compound  space group  system  method  mean density of states in a window of roughly ±0.2 eV centred on E_F [states/eV per atom]  E_strained − E_unstrained [meV/atom]  half-trace of the in-plane stress tensor (compression negative) [GPa]
VMo2TaC4  R3m  -4.5% biaxial strain in the (10-10) plane  PBE  0.488  83.68  -29.19